DFT results

| Crystal | Symmetry | Case | Functional | Remark | Result |
|---|---|---|---|---|---|
| Zr$_{3}$AlCN | P-3m1 | - | r²SCAN | - | DOS within ~0.4 eV of E$_{F}$ 0.365 states/eV per atom |
| HfPdCuSi$_{2}$ | I-4m2 | - | r2SCAN+SOC | - | DOS within ~0.2 eV of E$_{F}$ 0.253 states/eV per atom |
| Cd$_{2}$Zn$_{4}$S$_{3}$Te$_{3}$ | P3m1 | - | PBEsol0 | - | calculated direct gap E$_{g}$,dir 1.351 eV |
| VRh$_{3}$ | R-3m | - | vdW-DF-C09 | - | DOS within ~0.4 eV of E$_{F}$ 0.761 states/eV per atom |
| La$_{5}$C | R-3m | - | r²SCAN | - | cell volume per atom 32.9 Å³ per atom |
| K2RbBiF6 | R3 | +3% biaxial strain in the (11-20) plane | DD-RSH-CAM | - | calculated direct gap E$_{g}$,dir 9.470 eV |
| MgSnBr$_{6}$ | R-3 | +3% biaxial strain parallel to (0001) | r²SCAN | - | min. optical phonon freq. at Γ (imag. as negative) 53.91 cm⁻¹; ε$_{∞}$ (isotropic average) 4.360; direction-averaged n(0) 2.088 |
| AgCuZnSiTe$_{4}$ | I-4 | - | PBEsol | - | G$_{VRH}$ 21.07 GPa; VRH-averaged elastic modulus E 56.01 GPa; stiffness matrix element C11 72.78 GPa; stiffness matrix element C12 44.34 GPa; stiffness matrix element C13 46.20 GPa; stiffness matrix element C33 72.23 GPa |
| Sr$_{3}$PbS$_{4}$ | P4/mmm | - | r²SCAN | - | cell volume per atom 27.4 Å³ per atom |
| NiAlO$_{3}$ | R-3 | - | r²SCAN | - | cell volume per atom 8.8 Å³ per atom |
| Ag$_{3}$AuTeSe | Cm | - | r2SCAN+D3(BJ) | - | calculated density 8.077 g/cm³; nearest-neighbor distance averaged over all atoms 2.558 angstrom; length of lattice vector a 8.016 angstrom; unit-cell edge length b 8.295 angstrom; cell parameter along the c axis 4.513 angstrom; lattice parameter β (conventional cell) 94.91 ° |
| Zr6Al2GaC3 | C2/m | -3% biaxial strain in the (001) plane, other dimensions held | PET-OMAD-S (machine-learned potential) | without LO-TO splitting | ω$_{max}$(Γ) 641 cm⁻¹ |
| In4Ga2P3Sb3 | Pmm2 | - | r²SCAN | - | formation energy -0.26 eV atom⁻¹ |
| Sc$_{2}$ZrN$_{3}$ | Immm | - | PBEsol | - | bulk modulus 233 GPa |
| V$_{6}$C$_{3}$N$_{2}$ | C2/m | - | PET-OMAD-S (machine-learned potential) | - | bulk modulus 256 GPa |
| SnInAsSe | P3m1 | - | TASK | - | calculated direct gap E$_{g}$,dir 0.842 eV |